First-principles data

Crystal  Space group  Theory  Remark  Result
CrTiHfN3  P3m1, no. 156  r2SCAN  not the ground state  a-axis length 3.073 angstrom; unit-cell parameter c 7.366 angstrom
Ti2VGe6  C222, no. 21  r2SCAN  -  a-axis length 4.860 angstrom; unit cell dimension b 8.448 angstrom; unit-cell parameter c 6.707 angstrom